Computed values

underdense amorphous InGaZnO4 of density 5.24 g/cm³, O atom (neighbours Ga at 1.83 Å (which has 4 O), In at 1.99 Å (4 O), Zn at 2.04 Å (4 O); 2.85 Å from the defect) at an O vacancy (charge 0; the missing O was bonded to 2 In and 1 Zn; nearest metals In at 1.8 Å, Zn at 2.1 Å, In at 2.5 Å, Ga at 3.1 Å and Ga at 3.6 Å) / DFT (r2SCAN) (remark: not checked against measurements; a learned potential made the glass; with the core hole its sign may differ) / O 1s XPS binding energy shift (initial-state approximation) referenced to the mean of all O sites in the defect-free film: 0.03 eV / O 1s binding energy shift without final-state effects, relative to the same atom in the absence of the defect: 0.44 eV